{"formula": "EuCo4P3", "sg": "P4/mmm", "case": "-1% biaxial strain in the (001) plane", "xc": "r²SCAN", "density of electronic states g(E) within roughly 0.2 eV on either side of the Fermi level [states/eV per atom]": 0.468, "spin polarization near EF [%]": 18.81, "highest spin moment of any atom [μ_B]": 6.788, "E_strained − E_unstrained [meV per atom]": 2.909, "average of the two in-plane principal stresses (tension taken as positive) [GPa]": -3.296}
{"formula": "TaNb2W4Cu", "sg": "R-3m", "xc": "GAM", "formation enthalpy [eV per atom]": 0.21}
{"formula": "Ta3Ni4", "sg": "I4/mmm", "case": "+2% uniaxial strain along [100]", "xc": "GGA-PBEsol", "volume per atom [Å³ per atom]": 13.6}
{"formula": "CsAs4N3O6", "sg": "No. 191", "case": "shear strain of +3.6% between the [1-100] and [11-20] directions", "xc": "GGA-PBEsol", "E_strained − E_unstrained [meV per atom]": 2.613, "shear component of the stress tensor [GPa]": 1.319}
{"formula": "WPd4", "sg": "No. 166", "xc": "EAM (force field)", "c44 [GPa]": 32.91, "isotropic Poisson ratio (VRH)": 0.392, "aggregate compressional wave velocity VP [km/s]": 4.088, "polycrystalline shear wave velocity [km/s]": 1.725, "θD from the mean sound velocity [K]": 232.9}
{"formula": "CdZn6Se7", "sg": "No. 160", "case": "(0001)-plane biaxial strain: +0.75%", "xc": "r2SCAN+D3(BJ)", "electron band mass [m_e]": 0.12}
{"formula": "Sr4Ir4Ga2PbGe", "sg": "No. 107", "xc": "PET-OMAD-S (machine-learned potential)", "volume per atom [Å³ per atom]": 23.6}
{"formula": "Ti2NbRu3", "sg": "Amm2", "xc": "PET-OMat-S (machine-learned potential)", "volume per atom [Å³ per atom]": 15.4}